Simulation summary

Crystal, Space group, Functional, E_form [eV atom⁻¹]
YS2, P21/c, DFT (r2SCAN), -2.0